First-principles data

We ran r²SCAN+U on La2CuAlO6 (R-3) and found that its shear modulus is 83 GPa and its elastic modulus (E) is 217 GPa.